hydroxylated monoclinic HfO2(-111), with 2.3 terminal OH and 2.3 bridging OH per nm², surface Hf atom (bonded to 6 O, and to O of the adsorbate; 1.8 Å below the adsorbate-free surface's top heavy atom) beside the adsorbed product of the step O-SiH2(NEt2)* + H2O → O-SiH2(OH)* + HNEt2 (earlier: SiH2(NEt2)2 binds at O-H and loses NEt2 as HNEt2), coverage 0.76 per nm² by r2SCAN on r2SCAN+rVV10 geometries (remark: the product may have lower forms) => ground-state q_Bader(Hf) 2.67 e, net Bader charge of the core-ionized hafnium atom, core-hole charge included 2.82 e